Q: What does HSE06 hybrid DFT give for Mg(B) in hexagonal boron nitride (at the measured lattice, charge +1, spin 1, about C3v symmetry, nucleus: Mg with 4 N at 1.99 to 2.11 Å, part of the defect, 1.99 Å from the atom with the most spin) (remark: the isotropic part lacks core polarization)?
A: The ²⁵Mg principal hyperfine coupling constant of smallest magnitude is 7.60 MHz, the ²⁵Mg principal hyperfine coupling constant of intermediate magnitude is 7.60 MHz and the principal value of A(²⁵Mg) with the greatest magnitude is 8.07 MHz.

Q: What does HSE06 hybrid DFT give for N(O)–N(O) in rock salt magnesium oxide (charge +2, spin 1, about D2h symmetry, nucleus: Mg with 4 O at 1.91 to 2.17 Å and 2 N at 2.01 to 2.03 Å, 2.01 Å from the atom with the most spin, mean of 2 alike) (remark: the isotropic part lacks core polarization)?
A: The ²⁵Mg principal hyperfine coupling constant of smallest magnitude is 2.39 MHz, the ²⁵Mg principal hyperfine coupling constant of intermediate magnitude is 3.56 MHz and the principal value of A(²⁵Mg) with the greatest magnitude is 4.25 MHz.